DFT results

bare TiN(100), surface Ti atom (bonded to 5 N, and to F of the adsorbate; 0.1 Å above the adsorbate-free surface's top heavy atom; one of 4 alike) beside reacted SF6 (split into F2S (with no bond to the surface) and 4 × F (on Ti)), coverage 0.86 per nm² by PBEsol ΔSCF on r2SCAN+rVV10 geometries (remark: its lab check passed, but had no case like this; its calibration, in a metal, may not carry over; other products may be lower) -> titanium 2p3/2 electron binding energy below the Fermi level after calibration against a single experimental peak 455.56 eV